First-principles data

4-layer stack of BN in Ab Bc Ab Bc stacking, sites lettered from the bottom, anions in capitals, in an applied vertical field D/ε0, positive upward, atoms held fixed / r²SCAN+rVV10 (remark: not checked against measurements) / out-of-plane electronic polarizability per area over ε0 (slope of the potential step against the field) 8.22 Å